{"compound": "C6H4Cl2N2O2", "space_group": "P2_1/c, no. 14", "method": "r2SCAN+rVV10", "hole mass (at 7° from a) [m_e]": 7.6, "hole mass (along b) [m_e]": 8.4}
{"compound": "Hf6MnIn2", "space_group": "P-62m", "method": "r²SCAN", "calculated band gap with spin-orbit coupling [eV]": 0.00}
{"compound": "C18H16", "space_group": "P2_1/c, no. 14", "method": "r2SCAN+rVV10", "electron mass (at 2° from the normal to the ab plane) [m_e]": 3.1, "electron mass (along b) [m_e]": 5.8, "electron mass (at 2° from a) [m_e]": 22}
{"compound": "FeAl12", "space_group": "Im-3, no. 204", "method": "r²SCAN", "bulk modulus [GPa]": 89}
{"compound": "KPuGeO5", "space_group": "C2/c", "method": "r2SCAN+U", "site moments (Pu) [μB]": 2.73}
{"compound": "La3N2Br", "space_group": "P6_3/mmc, no. 194", "method": "r²SCAN", "quadrupole coupling size (Br) [MHz]": 68.7, "highest NQR line (Br) [MHz]": 34.4}
{"compound": "TiFeCoZn", "space_group": "Pmmm", "method": "r²SCAN", "mean interband ε2 from 800 to 2500 nm": 41}
{"compound": "CsK2ScF6", "space_group": "P2_1/c, no. 14", "method": "r²SCAN", "formation energy [eV per atom]": -3.54}
{"compound": "SbTe2", "space_group": "Cmce, no. 64", "method": "r2SCAN+rVV10", "states at the Fermi level per eV per atom of its element (Sb 5s)": 0.14, "states at the Fermi level per eV per atom of its element (Sb 5p)": 0.12, "states at the Fermi level per eV per atom of its element (Te 5s)": 0.019, "states at the Fermi level per eV per atom of its element (Te 5p)": 0.57}
{"compound": "MnF3·3H2O", "space_group": "P2_1/c, no. 14", "method": "r2SCAN+U+rVV10", "energy above hull [meV/atom]": 0.0, "density [g/cm³]": 2.23, "observed": "MnF3(H2O)3 (NiSnCl6(H2O)6 (I6_1) type, R-3): density 2.114 g/cm³ (powder, X-ray density)"}
{"compound": "Ca4GaP", "space_group": "P4/mmm, no. 123", "method": "r²SCAN", "field gradient Vzz (Ca) [×10²¹ V/m²]": -1.50, "field gradient's asymmetry (Ca)": 0.41, "quadrupole coupling size (Ca) [MHz]": 1.48, "highest NQR line (Ca) [MHz]": 0.312, "field gradient Vzz (Ga) [×10²¹ V/m²]": 3.79, "field gradient's asymmetry (Ga)": 0.00}
{"compound": "AgIn12Bi3", "space_group": "P4/mmm", "method": "r²SCAN", "mean Bader charge (Ag) [e]": -0.29, "mean Bader charge (In) [e]": 0.10, "mean Bader charge (Bi) [e]": -0.30}
{"compound": "Ce2Hf2O7", "space_group": "Fd-3m", "method": "r2SCAN+U", "electron density of states mass [m_e]": 11, "effective density of conduction states at 300 K [per cm³]": 9.7e+20, "distance to the next conduction band of its spin [eV]": 0.00, "distance to the conduction bottom of the other spin [eV]": 0.50, "hole density of states mass [m_e]": 17, "effective density of valence states at 300 K [per cm³]": 1.7e+21}
{"compound": "AgIrS2", "space_group": "R-3m, no. 166", "method": "r²SCAN", "electron mass (in the ab plane) [m_e]": 0.36, "electron mass (along c) [m_e]": 0.31}
{"compound": "SrPtOsO6", "space_group": "P312, no. 149", "method": "r²SCAN", "site moments (Os) [μB]": 0.85}
{"compound": "FeCo5", "space_group": "Cmmm, no. 65", "method": "r²SCAN", "unscreened plasma energy of free electrons [eV]": 7.16, "least unscreened plasma energy over polarisations [eV]": 6.82, "lowest plasmon [eV]": 12.05, "plasmonic quality −ε1/ε2 at 633 nm": 0.34, "sunlight absorbed by an opaque piece [%]": 31, "daylight through a 10 nm film [%]": 20}